Calculated properties

[Tersoff (force field)] SiGe (space group Pmm2): Hill-averaged shear modulus GH = 56.30 GPa, polycrystalline Young's modulus (Hill) = 138.7 GPa
[PET-OMat-S (machine-learned potential)] Fe3Mn3N2Sn2 (space group P-4m2): Hill-averaged shear modulus GH = 47.11 GPa, polycrystalline Young's modulus (Hill) = 121.1 GPa, elastic constant C11 = 164.1 GPa, elastic constant C12 = 61.83 GPa, elastic constant C13 = 59.14 GPa, elastic constant C33 = 159.8 GPa